At the DFT-HSE06 level, Pu2RbBr5 (space group I4/mcm) shows a computed band gap of 0.79 eV.
According to DFT-r2SCAN, PtBa2O3 (space group Immm) has a mean net atomic charge of Ba from Bader analysis of 1.51 e, a mean net atomic charge of Pt from Bader analysis of 0.70 e and a mean net atomic charge of O from Bader analysis of -1.24 e.
According to DFT-r2SCAN, Fe2Ni (space group P-3m1) has a heat of formation of 0.00 eV atom⁻¹.
At the r²SCAN+U level, Fe2CuCaBa2F14 (space group C2/c) shows a net magnetization of 0.45 μ_B/atom.
According to DFT-r2SCAN, Ru5CrTa2B2 (space group P4/mbm) has a Ta 5d orbital occupancy per atom of 3.7, a band center ε_5d − EF of occupied Ta states of -3.11 eV, a Cr 3d orbital occupancy per atom of 4.9, a band center ε_3d − EF of occupied Cr states of -2.27 eV, a Ru 4d orbital occupancy per atom of 7.2 and a band center ε_4d − EF of occupied Ru states of -3.23 eV.
According to DFT-r2SCAN, IrNi4La2Sb3 (space group P-4m2) has an Ir spin moment magnitude (with SOC) of 0.44 Bohr magnetons.
At the DFT-r2SCAN level, Ga5Au3Ca2 (space group Ibam) shows an Au 5d orbital occupancy per atom of 9.6, a band center ε_5d − EF of occupied Au states of -5.25 eV, a Ga 4s orbital occupancy per atom of 1.3, a band center ε_4s − EF of occupied Ga states of -6.50 eV, a Ga 4p orbital occupancy per atom of 2.5 and a band center ε_4p − EF of occupied Ga states of -3.32 eV.
At the r²SCAN+U level, NiV2N2H6O6 (space group Pnma) shows a net magnetization of 0.12 μ_B/atom.
At the DFT-r2SCAN level, Ga6RhCa (space group P4/mmm) shows a ρλ product along the least favorable axis of 21.9 ×10⁻¹⁶ Ω m².
At the DFT-r2SCAN level, Au9Ag2Ca3 (space group Immm) shows a width of the hyperbolic frequency range of 0.00 eV and a mean imaginary part of the interband dielectric function from 800 to 2500 nm of 46.
According to DFT-r2SCAN, Ga5Ca (space group Immm) has an interband part of Im ε(ω) at a photon energy of 0.5 eV of 50, an interband part of Im ε(ω) at a photon energy of 0.75 eV of 48, an interband part of Im ε(ω) at a photon energy of 1 eV of 59, an interband part of Im ε(ω) at a photon energy of 1.25 eV of 56, an interband part of Im ε(ω) at a photon energy of 1.5 eV of 53 and an interband part of Im ε(ω) at a photon energy of 2 eV of 33.
According to DFT-r2SCAN, RuMoV (space group P4/nmm) has an optical reflectivity R at 450 nm of 65 %, an optical reflectivity R at 550 nm of 65 %, an optical reflectivity R at 633 nm of 67 % and an optical reflectivity R at 650 nm of 68 %.